## cristobalite-like boron orthophosphate, +0.8% biaxial strain in the (001) plane
DFT (PBEsol) results
(001) out-of-plane strain: -0.435 %

## stannite-type Cu$_{2}$ZnGeTe$_{4}$, -0.5% biaxial strain in the (001) plane
DFT (r2SCAN) results
(001) out-of-plane strain: 0.561 %

## Pt$_{3}$Cu$_{2}$Hg$_{3}$ in P4mm, +1% biaxial strain in the (001) plane
DFT (PBEsol) results
(001) out-of-plane strain: -1.495 %

## AgSbF$_{2}$Br$_{2}$ in P4mm, -0.5% biaxial strain in the (001) plane
PBE+D3(BJ) results
(001) out-of-plane strain: 0.936 %

## Ba$_{4}$BiSb in I4mm, -2% biaxial strain in the (001) plane
DFT (r2SCAN) results
(001) out-of-plane strain: 0.949 %

## MnFeCo3Ni3 in P-4m2, -3% biaxial strain in the (001) plane
DFT (r2SCAN) results
(001) out-of-plane strain: 3.178 %

## SrMnSbF in P4/nmm, +1.5% biaxial strain in the (001) plane
DFT (r2SCAN) results
(001) out-of-plane strain: -1.703 %

## SnPbSi2Ge4 in I-4, +1% biaxial strain in the (001) plane
DFT (r2SCAN) results
(001) out-of-plane strain: -0.837 %

## SrRuO3 in I4/mcm, +0.75% biaxial strain in the (001) plane
DFT (PBEsol) results
(001) out-of-plane strain: -0.622 %

## PbCuO$_{2}$ in P4/nmm, -0.8% biaxial strain in the (001) plane
rev-vdW-DF2 results
(001) out-of-plane strain: 0.853 %

## Sr$_{2}$TiSnO$_{6}$ in I4/m, -0.5% biaxial strain in the (001) plane
DFT (PBEsol) results
(001) out-of-plane strain: 0.359 %

## Fe2CoPd in P4/mmm, -0.5% biaxial strain in the (001) plane
DFT (PBEsol) results
(001) out-of-plane strain: 0.641 %